Simulation summary

La2 Mg2 Pd1 (I4/mmm), -1.5% biaxial strain parallel to (001) by DFT-HSE06 -> calculated band gap 0.0 eV